DFT results

## Sn2Ge3STe4 (Cm), Ga substituting for Ge (6-fold site), 1 in 9
DFT-r2SCAN results
lattice constant a: 7.609 Å
lattice constant b: 20.73 Å
lattice constant c: 4.543 Å
mean distance from the doped site to its 6 nearest neighbours: 3.092 Å
change in volume per atom: -1.505 %

## triclinic TaMo3Se7Te (P1), arsenic atom occupying a selenium lattice site (As_Se) (site 1 of 7), site fraction 1/14
r²SCAN+D3(BJ) results
lattice constant a: 3.387 Å
lattice constant b: 5.859 Å
lattice constant c: 13.31 Å
mean distance from the doped site to its 3 nearest neighbours: 2.505 Å
change in volume per atom: -0.582 %

## Sc2NbZn (P4/mmm)
DFT-r2SCAN results
lattice constant a: 3.124 Å
lattice constant c: 8.000 Å
density: 5.278 g/cm³
mean distance to the nearest neighbour: 2.936 Å
shortest distance between two atoms: 2.891 Å

## AgAlTe2 (I-42d), Bi substituting for Al, 1 in 8
DFT-HSE06 results
lattice constant a: 6.421 Å
lattice constant c: 12.31 Å
mean distance from the doped site to its 4 nearest neighbours: 2.994 Å
change in volume per atom: 2.890 %

## PtPd3Ge2Si2 (P4mm)
DFT-PBEsol results
lattice constant a: 3.408 Å
lattice constant c: 10.16 Å
density: 10.07 g/cm³
mean distance to the nearest neighbour: 2.472 Å
mean distance from Pd to its 6 nearest neighbours: 2.565 Å

## trigonal Ni2AuIn2 (P3m1), silver atom occupying a nickel lattice site (Ag_Ni) (next to 6 Au, 2 In and 3 Ni), site fraction 1/12
DFT-r2SCAN results
lattice constant a: 4.337 Å
lattice constant c: 10.60 Å
mean distance from the doped site to its 11 nearest neighbours: 2.808 Å
change in volume per atom: 1.982 %

## monoclinic TaW3S4Se4 (Cm), antimony atom occupying a selenium lattice site (Sb_Se) (site 4 of 4), site fraction 1/8
r²SCAN+D3(BJ) results
lattice constant a: 26.11 Å
lattice constant b: 3.232 Å
lattice constant c: 5.673 Å
mean distance from the doped site to its 3 nearest neighbours: 2.847 Å
change in volume per atom: 1.728 %

## tetragonal ordered Ga0.25Al0.75Sb (I-42m)
DFT-r2SCAN results
lattice constant a: 6.165 Å
lattice constant c: 12.34 Å

## Ba5SrZn6Ga2 (P1), far pair
DFT-r2SCAN results
lattice constant a: 6.171 Å
lattice constant b: 9.452 Å
lattice constant c: 15.19 Å
shortest distance between the two Sr atoms: 6.895 Å

## CsAuTeSe2 (C2/c)
DFT-r2SCAN results
lattice constant a: 6.871 Å
lattice constant b: 13.52 Å
lattice constant c: 7.928 Å

## monoclinic Mg3Pb4S3Se4 (Cm), antimony atom occupying a selenium lattice site (Sb_Se) (site 4 of 4), site fraction 1/12
DFT-r2SCAN results
lattice constant a: 7.026 Å
lattice constant b: 4.056 Å
lattice constant c: 24.16 Å
mean distance from the doped site to its 6 nearest neighbours: 2.992 Å
change in volume per atom: 0.768 %

## monoclinic Pt2ZnSi2 (C2/m)
DFT-r2SCAN results
lattice constant a: 5.479 Å
lattice constant b: 6.837 Å
lattice constant c: 4.507 Å
β of the conventional cell: 108.0 °

## tetragonal RbKBrI (P4/mmm), sulfur atom occupying an iodine lattice site (S_I), site fraction 1/8
DFT-r2SCAN results
lattice constant a: 4.925 Å
lattice constant c: 7.065 Å
mean distance from the doped site to its 6 nearest neighbours: 3.374 Å
change in volume per atom: -1.614 %

## trigonal SbTe (P-3m1), manganese atom occupying an antimony lattice site (Mn_Sb) (site 1 of 3), site fraction 1/18
r²SCAN+D3(BJ) results
lattice constant a: 4.267 Å
lattice constant c: 24.05 Å
mean distance from the doped site to its 6 nearest neighbours: 2.928 Å
change in volume per atom: -1.269 %

## tetragonal Ca2IrCuN (P4/mmm)
DFT-r2SCAN results
lattice constant a: 4.980 Å
lattice constant c: 3.751 Å

## ordered SnS1.5Te0.5, niobium atom occupying a tin lattice site (Nb_Sn) (next to 4 S and 2 Te) in a sheet, site fraction 1/12
DFT-r2SCAN results
lattice constant a: 7.576 Å
lattice constant b: 13.10 Å
height between the outermost atoms: 3.758 Å
mean distance from the doped site to its 6 nearest neighbours: 2.603 Å
change in area per atom: 0.201 %